[r2SCAN+rVV10] BaLaGaSe4 in #11: energy spacing of the two uppermost valence bands = 0.31 eV
[r2SCAN+rVV10] Sb4PTe7 in #164: real dielectric function ε1(633 nm) = -20, imaginary part of the dielectric function at 633 nm = 46
[DFT-r2SCAN] MgPd2 in #12: 4d orbital population per Pd atom (occupied states) = 9.6, centroid of the occupied Pd 4d PDOS (EF = 0) = -2.59 eV
[DFT-r2SCAN] Zr2Ti4Ga3N3 in #15: plasma frequency = 2.54 eV, rms band velocity at the Fermi level = 3.07 ×10⁵ m/s, resistivity–mean free path product (ρλ) = 24.9 ×10⁻¹⁶ Ω m², minimum plasma energy ħω_p = 1.92 eV, plasma frequency along the direction where it is highest = 3.01 eV, figure of merit ρλ along the optimal transport axis = 18.5 ×10⁻¹⁶ Ω m²